crystal & space group & system & method & remark & result \\
\hline
rhombohedral Gd1 Li1 Te2 & R$\bar{3}$m, rhombohedral & - & HSE & - & calculated least direct gap 2.48 eV; calculated band gap with spin-orbit coupling 1.07 eV \\
monoclinic Ca2 Ga3 Zn1 & Cm, monoclinic & - & r²SCAN & - & volume 21 Å³/atom \\
Hf3NiGe3 & C2/m & - & r²SCAN & - & energy of the cheapest swap of two unlike atoms 1.55 eV \\
Ti3V2N3 & I4/mmm & - & r²SCAN & - & shear modulus 162 GPa; Young's modulus 403 GPa \\
inverse perovskite Pr$_3$SnN & - & (110)-oriented surface & r²SCAN & - & surface energy 1.0 J/m2 \\
monoclinic Ga4 O8 Si1 & C2/m, monoclinic & - & an optimally tuned hybrid with spin-orbit coupling & - & calculated band gap 5.8 eV \\
MnSiO3 & C2/c & - & r²SCAN & - & magnetic moment 0.0 μB/atom \\
monoclinic Bi2 Ge2 O7 & C2/m, monoclinic & - & an optimally tuned hybrid (PBE-based, with a spin-orbit correction) & - & calculated excess of the least direct gap over the band gap, by the optimally tuned hybrid 0.00 eV \\
DyPdIn5 & P4/mmm & - & r²SCAN & 4f moments left out & magnetic moment 0.0 μB/atom \\
orthorhombic strontium hafnate & Pnma, orthorhombic & (010)-oriented surface & r²SCAN & - & adsorption energy of CO on a metal or metalloid ion -0.45 eV \\
monoclinic O4 V1 Zr1 & P2/c, monoclinic & - & r²SCAN & - & formation energy -3.2 eV/atom \\
hexagonal Ga1 Hg1 La1 & P$\bar{6}$m2, hexagonal & (10$\bar{1}$1)-oriented surface & r²SCAN & - & surface energy 0.7 J/m2 \\